{"compound": "intermetallic Ir4Zn3Sn", "space_group": "I4/mmm, tetragonal", "method": "hybrid DFT (HSE06)", "elastic constant C33 [GPa]": 342.3, "elastic constant C44 [GPa]": 122.6, "Poisson's ratio (Hill average)": 0.302, "longitudinal speed of sound in a polycrystal [km/s]": 4.824, "transverse speed of sound in a polycrystal [km/s]": 2.568, "elastic Debye temperature [K]": 351.7}
{"compound": "ZrPt2S6 (zirconium platinum sulfide)", "space_group": "C2/m, monoclinic", "method": "rev-vdW-DF2", "formation energy [eV per atom]": -0.8}
{"compound": "CdZn3O4 (cadmium zinc oxide)", "space_group": "Cm, monoclinic", "system": "on the lattice of MgZn3O4", "method": "LAK", "hole mass (harmonic mean over directions) [m_e]": 0.587}
{"compound": "C12H10Cl2ZnN2O4", "space_group": "P-1, triclinic", "method": "r²SCAN+D3(BJ)", "remark": "doubtful", "hole mass (harmonic mean over directions) [m_e]": 1.517}
{"compound": "Nb2Ni5Al", "space_group": "Pmmm", "method": "PET-OMat-S (machine-learned potential)", "remark": "doubtful: it relaxed to a cell whose proportions differ from the given one's by over 8%", "lowest optical phonon at the zone centre (negative if imaginary) [cm⁻¹]": 34.68}
{"compound": "MgVCl6 (magnesium vanadium chloride)", "space_group": "R-3, rhombohedral", "method": "PBEsol+DMFT", "largest lasting moment of a d shell in the paramagnet [μB]": 1.090, "largest instantaneous moment of a d shell [μB]": 1.701}
{"compound": "Cu8Al3", "space_group": "C2/m", "method": "SevenNet-0 (machine-learned potential)", "bulk modulus [GPa]": 128}
{"compound": "intermetallic Ga2RuIr", "space_group": "Fm-3m, cubic", "method": "GW (G₀W₀@PBE)", "calculated band gap [eV]": 0.0}
{"compound": "intermetallic Sr4Mg5La", "space_group": "P4/mmm, tetragonal", "method": "hybrid DFT (HSE06)", "formation energy [eV per atom]": -0.1}
{"compound": "Sr3In4O9 (strontium indium oxide)", "space_group": "R32, rhombohedral", "method": "SevenNet-l3i5 (machine-learned potential)", "elastic constant C44 [GPa]": 22.18, "Poisson's ratio (Hill average)": 0.344, "longitudinal speed of sound in a polycrystal [km/s]": 5.269, "transverse speed of sound in a polycrystal [km/s]": 2.567, "elastic Debye temperature [K]": 346.4}
{"compound": "MgPb4SSe4", "space_group": "I4/m", "system": "-1% biaxial strain in the (001) plane", "method": "hybrid DFT (HSE06)", "strain normal to the (001) plane [%]": 0.239}
{"compound": "Ga3AlPAs3", "space_group": "Pmm2, orthorhombic", "system": "+3% uniaxial strain along [100]", "method": "hybrid DFT (HSE06)", "longest distance from Ga to its first shell of neighbours [Å]": 2.475, "mean transverse strain [%]": -0.657}
{"compound": "FeNbF6 (iron niobium fluoride)", "space_group": "Fm-3m, cubic", "system": "spins alternating (311) planes", "method": "MS0", "magnetic moment [μB per atom]": 0.0}
{"compound": "silver gallium ditelluride", "space_group": "I-42d, tetragonal", "method": "DFT (LDA)", "remark": "doubtful: the gap is so narrow that the bands may be inverted", "hole mass (harmonic mean over directions) [m_e]": 0.065}
{"compound": "Ag2ZnSiSSe3", "space_group": "Cm", "system": "on the lattice of Ag2CdSiSSe3", "method": "DFT-PBEsol", "shear modulus (Hill average) [GPa]": 19.32, "Young's modulus (Hill average) [GPa]": 51.03, "Poisson's ratio (Hill average)": 0.321, "longitudinal speed of sound in a polycrystal [km/s]": 3.832, "transverse speed of sound in a polycrystal [km/s]": 1.968}
{"compound": "BaFeNiP2O8", "space_group": "R3, rhombohedral", "method": "hybrid DFT (HSE06)", "largest spin moment on one atom [μB]": 3.681}
{"compound": "Ca2GaSe4 (calcium gallium selenide)", "space_group": "P21/c, monoclinic", "method": "DFT-PBEsol", "remark": "without LO-TO splitting", "highest zone-center phonon [cm⁻¹]": 279}
{"compound": "KAg3ZrSe2S2", "space_group": "Cmm2, orthorhombic", "method": "r²SCAN0", "calculated smallest direct gap [eV]": 3.819}
{"compound": "FeCo3", "space_group": "Pm-3m", "system": "on the lattice of TiCo3", "method": "PBEsol+SOC", "calculated band gap [eV]": 0.0}
{"compound": "TaVNi6", "space_group": "Pmm2", "system": "+1.2% biaxial strain in the (010) plane", "method": "DFT-PBEsol", "density of states within about 0.2 eV of the Fermi level [states/eV per atom]": 0.759, "energy relative to the unstrained cell [meV/atom]": 4.361, "mean in-plane stress, positive in tension [GPa]": 5.144}
{"compound": "intermetallic CoCuAl", "space_group": "P3m1, trigonal", "method": "DFT (r2SCAN)", "bulk modulus [GPa]": 144}
{"compound": "CoAg2AuIn2", "space_group": "P-4m2", "system": "on the lattice of CoPd2AuIn2", "method": "DFT-PBEsol", "calculated band gap [eV]": 0.0}
{"compound": "GaAsO3", "space_group": "R3m", "method": "MACE-MPA-0 (machine-learned potential)", "formation energy [eV per atom]": -1.6}
{"compound": "C12H28NiP2Se4", "space_group": "P21/c", "system": "at 6 GPa", "method": "hybrid DFT (HSE06)", "calculated smallest direct gap [eV]": 3.004}